According to DFT-PBEsol, LaYSi [I4/mmm] has an average DOS within approximately ±0.2 eV of the Fermi level of 1.292 states/eV per atom, an isotropic shear modulus μ (Hill approximation) of 20.95 GPa, an isotropic Young's modulus in the Voigt–Reuss–Hill (VRH) scheme of 56.25 GPa, an elastic tensor component C11 of 92.51 GPa, an elastic tensor component C12 of 38.99 GPa and an elastic tensor component C13 of 35.96 GPa.

According to DFT-PBEsol, BiGaCu2 (11-20) [P-6m2] (slab thickness = 6.1 Å) has an average DOS within approximately ±0.2 eV of the Fermi level of 0.616 states/eV per atom.

According to WC, NiAs-type chromium antimonide (10-10) (slab thickness = 6.8 Å) has an average DOS within approximately ±0.2 eV of the Fermi level of 0.477 states/eV per atom, a spin polarization near the Fermi level of 61.28 % and a maximum local spin moment of 3.309 μ_B.

According to DFT-PBE, GaCoAgO3 (100) [Pmn21] (slab thickness = 4.0 Å) has an average DOS within approximately ±0.2 eV of the Fermi level of 0.371 states/eV per atom, a spin polarization near the Fermi level of -74.80 % and a maximum local spin moment of 2.345 μ_B.

According to DFT (LDA), NiTeSe (11-20) [P3m1] (slab thickness = 5.6 Å) has an average DOS within approximately ±0.2 eV of the Fermi level of 0.750 states/eV per atom.

At the DFT (LDA) level, NiCu6 [C2/m] shows an average DOS within approximately ±0.2 eV of the Fermi level of 0.415 states/eV per atom.

At the DFT-PBEsol level, TiTaSi4 [Amm2] shows an average DOS within approximately ±0.2 eV of the Fermi level of 0.428 states/eV per atom.

According to DFT-PBE, MoW2Si6 (001) [C2/m] (slab thickness = 8.9 Å) has an average DOS within approximately ±0.2 eV of the Fermi level of 0.489 states/eV per atom.

At the r2SCAN+rVV10 level, a sheet of WTaSe4 [C2/m] (2L) shows an average DOS within approximately ±0.2 eV of the Fermi level of 0.488 states/eV per atom.

According to DFT-PBEsol, the (010) surface of Ru5Pt [Pmmn] (12.9 Å film) has an average DOS within approximately ±0.2 eV of the Fermi level of 1.218 states/eV per atom.

At the r2SCAN+rVV10 level, Pd2LaGe2 [I4/mmm] shows an average DOS within approximately ±0.2 eV of the Fermi level of 0.518 states/eV per atom.

At the DFT (LDA) level, Al3InAs4 [I4/mmm] shows an average DOS within approximately ±0.2 eV of the Fermi level of 0.490 states/eV per atom.

At the DFT-PBE level, B1 niobium carbide (001) (slab thickness = 4.4 Å) shows an average DOS within approximately ±0.2 eV of the Fermi level of 0.360 states/eV per atom.

According to DFT (LDA), a sheet of ReMoS4 [C2/m] (3L) has an average DOS within approximately ±0.2 eV of the Fermi level of 0.455 states/eV per atom.

According to DFT-PBE, Ni2GeSi [Pmc21] has an average DOS within approximately ±0.2 eV of the Fermi level of 0.305 states/eV per atom.

At the DFT-PBE level, Pt4Pd2Ge3 (010) [Amm2] (slab thickness = 5.8 Å) shows an average DOS within approximately ±0.2 eV of the Fermi level of 0.499 states/eV per atom.

At the DFT-PBEsol level, the (11-20) surface of GaBSb2 [R3m] (6.0 Å film) (remark: doubtful) shows an average DOS within approximately ±0.2 eV of the Fermi level of 0.114 states/eV per atom.

At the DFT (r2SCAN) level, Ru2NbTa (110) [P4/mmm] (slab thickness = 8.7 Å) shows an average DOS within approximately ±0.2 eV of the Fermi level of 0.881 states/eV per atom.

According to DFT-PBEsol, the (11-20) surface of TaRu [R-3m] (4.4 Å film) has an average DOS within approximately ±0.2 eV of the Fermi level of 1.143 states/eV per atom.

At the DFT-PBEsol level, a (001) film of GaAu (≈9 Å thick, Ga → La substitution at the outermost Ga sites) (remark: doubtful) shows an average DOS within approximately ±0.2 eV of the Fermi level of 0.521 states/eV per atom.

According to DFT-PBE, the (11-20) surface of CaGe2 [P63mc] (6.0 Å film) has an average DOS within approximately ±0.2 eV of the Fermi level of 0.418 states/eV per atom.

According to RPBE, the (110) surface of CaHfIrZn [F-43m] (4.7 Å film) has an average DOS within approximately ±0.2 eV of the Fermi level of 0.959 states/eV per atom.

At the DFT-PBE level, B2 CuY (110) (slab thickness = 12.1 Å) shows an average DOS within approximately ±0.2 eV of the Fermi level of 0.796 states/eV per atom.

According to DFT-PBE, NbTi (110) [I41/amd] (slab thickness = 6.8 Å) has an average DOS within approximately ±0.2 eV of the Fermi level of 1.580 states/eV per atom.

At the DFT-PBE level, a (010) film of Al3Ag (roughly 12 Å in thickness, corresponding to a {110} face of the cubic parent) (remark: doubtful) shows an average DOS within approximately ±0.2 eV of the Fermi level of 0.473 states/eV per atom.

According to DFT-PBE, MnMo (100) [Cmmm] (slab thickness = 7.8 Å) has an average DOS within approximately ±0.2 eV of the Fermi level of 1.068 states/eV per atom, a spin polarization near the Fermi level of 1.81 % and a maximum local spin moment of 3.502 μ_B.

According to DFT-PBEsol, ZnRu2Ge [P4/mmm] has an average DOS within approximately ±0.2 eV of the Fermi level of 1.018 states/eV per atom and an average Fermi velocity of 3.653 10⁵ m/s.

At the revPBE level, BC8 germanium shows an average DOS within approximately ±0.2 eV of the Fermi level of 0.197 states/eV per atom.

At the DFT (r2SCAN) level, the (010) surface of PtNiGeSi [P21/m] (5.3 Å film) shows an average DOS within approximately ±0.2 eV of the Fermi level of 0.522 states/eV per atom.

According to DFT-PBE, a (101) slab of CuO (cupric oxide) [P42/mmc] (slab thickness = 5.1 Å) has an average DOS within approximately ±0.2 eV of the Fermi level of 0.673 states/eV per atom.

At the DFT (LDA) level, Ir3Li (100) [Imm2] (slab thickness = 8.0 Å) shows an average DOS within approximately ±0.2 eV of the Fermi level of 0.877 states/eV per atom.

According to DFT (LDA), the (11-20) surface of delafossite PdCoO2 [R-3m] (5.7 Å film) has an average DOS within approximately ±0.2 eV of the Fermi level of 0.769 states/eV per atom.